Simulation summary

Q: What does MACE-MPA-0 (machine-learned potential) give for Sc2VC2(110) (C2/c) (d_slab = 9.1 Å)?
A: The surface energy γ is 2.10 J/m^2.

Task: estimate the HSE06 result for hcp Ba(0001) (P6_3/mmc) (d_slab = 7.1 Å) (remark: doubtful: it includes the strain energy of another functional's geometry).
Answer: surface energy γ 0.29 J/m^2

Task: estimate the HSE06 result for the (100) surface of CaAg2Ga2 (P4/nmm) (4.3 Å film) (remark: doubtful: it includes the strain energy of another functional's geometry).
Answer: surface energy γ 0.83 J/m^2

Q: What does r²SCAN+rVV10 give for Nb3Al2C(001) (P4_132) (d_slab = 3.5 Å)?
A: The surface energy γ is 2.94 J/m^2.

Q: What does r2SCAN give for RbK5As2(11-20) (P3m1) (d_slab = 11.5 Å)?
A: The surface energy γ is 0.27 J/m^2.

Task: estimate the HSE06 result for the (11-20) surface of ZrTi3C2S2 (P3m1) (4.8 Å film) (remark: doubtful: it includes the strain energy of another functional's geometry).
Answer: surface energy γ 2.29 J/m^2

Task: estimate the r2SCAN result for Mg4La2PtAg(010) (Amm2) (d_slab = 6.6 Å).
Answer: surface energy γ 0.97 J/m^2

Task: estimate the HSE06 result for Pd13Si2(010) (P-1) (d_slab = 12.0 Å) (remark: doubtful: it includes the strain energy of another functional's geometry).
Answer: surface energy γ 1.41 J/m^2